r2SCAN predicts that Pd5Si2Y2 (space group P4/mmm, no. 123) has a unit-cell edge length a of 4.135 Å, a length of lattice vector c of 8.975 Å, a ρ_calc of 8.289 g/cm^3, an average nearest-neighbour interatomic distance of 2.591 Å and an average distance from Si to its 5 nearest neighbors of 2.398 Å.
HSE06 predicts that the (010) facet of MnNiO6Sc2 (space group P21/c, no. 14) (8.0 Å thin film) (remark: not the ground state) has a maximum spin magnetic moment on a single atom of 2.748 μB.
HSE12s gives a sheet of RhGaSe3 an EA of 4.43 eV.
PBEsol gives Ga2Mg5 (space group C2/c, no. 15) a mean density of states in a window of roughly ±0.4 eV centred on EF of 0.335 states/eV per atom.
SOGGA gives wurtzite InP (space group P63mc, no. 186) an elastic constant C44 of 25.98 GPa, a Voigt-Reuss-Hill Poisson ratio ν_VRH of 0.302, a speed of sound (longitudinal, polycrystalline) of 4.790 km s⁻¹, a polycrystalline transverse sound velocity of 2.551 km s⁻¹ and a Debye temperature from elastic constants of 289.8 K. Experiment gives InP (F-43m) a Poisson's ratio of 0.36, a longitudinal speed of sound of 5.13 km/s and a transverse speed of sound of 3.08 km/s. Experiment gives InP (zincblende, F-43m) a Debye temperature of 321 K (0 K).
optB88-vdW gives a neutral tellurium self-interstitial in AgAl2Te4 (space group P-42m, no. 111) (28-atom simulation cell) a mean density of states in a window of roughly ±0.4 eV centred on EF of 0.323 states/eV per atom.
SOGGA gives a zinc substitutional on nickel in CoNi2Sn4 (space group R-3m, no. 166) (site fraction 1/8) a mean density of states in a window of roughly ±0.4 eV centred on EF of 0.541 states/eV per atom.
HSE06 gives a chlorine substitutional on selenium (site 2 of 3) in a sheet of ordered MoS0.5Se1.5 (site fraction 1/18) (remark: doubtful: the k-mesh, or the interpolation on it, may be too coarse) an electron work function of 4.34 eV.
r2SCAN predicts that a neutral missing carbon atom in CGe2Si3 (space group Imm2, no. 44) (supercell size: 30 atoms, reference: pure elements) has a formation energy E_f of 1.30 eV.
HSE06 gives Al8Ni7Si (space group Cmmm, no. 65) (mid pair) a mean density of states in a window of roughly ±0.4 eV centred on EF of 0.230 states/eV per atom.
LDA gives the (100) facet of Ni2SnTi2 (space group P42/mnm, no. 136) (6.7 Å thin film) an electron work function of 4.03 eV.
r2SCAN+SOC predicts that Mg5Pd (space group P4/mmm, no. 123) has a mean density of states in a window of roughly ±0.4 eV centred on EF of 0.336 states/eV per atom.
r2SCAN gives Mo substituting for Nb (12-fold site) in Nb5Te4 (space group I4/m) (1 in 15) (remark: doubtful: a reported test of magnetic order or of stability may not show what is said of it) a substitutional energy of -0.29 eV.
r2SCAN predicts that the (101) facet of CaGa4V2 (space group I4/mmm, no. 139) (8.1 Å thin film) has an average nearest-neighbour interatomic distance of 2.550 Å, a vertical distance between the film's topmost and bottommost nuclei of 6.577 Å and a smallest interatomic separation of 2.153 Å.
PBEsol predicts that a selenium substitutional on tellurium (site 2 of 2) in AsGe3La8Te4 (space group R-3m, no. 166) (site fraction 1/8) has a substitutional energy of -0.59 eV.
PET-OMat-S (machine-learned potential) predicts that the (110) facet of Ru5Ta4Zn (space group P4/mmm, no. 123) (6.7 Å thin film) has a γ_surf of 2.16 J/m^2.